DFT results

At the DFT-PBEsol level, Co4Pt3Pd (space group Pmmm) shows an average DOS within approximately ±0.4 eV of the Fermi level of 1.198 states/eV per atom, a spin polarisation of the electronic states near the Fermi level of -58.69 %, a Hill shear modulus of 120.3 GPa, a Young's modulus (Voigt–Reuss–Hill average) of 309.7 GPa, a largest local spin magnetic moment μ_spin of 1.830 μB and a Poisson's ratio (Voigt–Reuss–Hill average) of 0.287.